DFT (r2SCAN) predicts that ordered Mg₀.₄Cd₀.₆S₀.₆Te₀.₄(112̄0) surface in R3m, no. 160 (6.4 Å film) has a VBM depth below vacuum of 5.78 eV.

hybrid DFT (HSE06) gives PaCl₄(110) surface in I4₁/amd, no. 141 (11.7 Å film) a largest on-site spin moment of 0.912 μ_B.

DFT (r2SCAN) gives Ta₅Rh₄Pd(110) surface in P4/mmm, no. 123 (8.0 Å film) a vacuum work function of 4.41 eV.

rev-vdW-DF2 gives Ga₆S₆TeSe₂ in C2/m, no. 12 a mean atomic volume of 20.5 Å^3/atom.

hybrid DFT (HSE06) predicts that the neutral Va_F defect (2-fold site) in TlAlF₄ in C2/c, no. 15 (24-atom cell) has a computed largest energy gap near the Fermi level of 3.479 eV, a computed HOMO-LUMO energy gap ΔEHL of 0.873 eV, a total spin moment ms of the cell of 1 μ_B and a largest on-site spin moment of 0.033 μ_B.

N12 gives Rh₄CuNi₃Al₄ in Amm2, no. 38 (remark: doubtful: it relaxed to a cell whose proportions differ from the given one's by over 8%) an E_f of -0.24 eV atom⁻¹.

DFT (PBEsol) predicts that Sn₂BiSbSe₅ in Cm, no. 8 has a lowest zone-centre optic mode frequency (negative when imaginary) of 28.84 cm^-1.

hybrid DFT (HSE06) gives the Zr_Ti defect in Ti₂WNi in Fm3̄m, no. 225 (1 in 16) an electronic density of states near the Fermi level (within about 0.4 eV) of 0.416 states/eV per atom.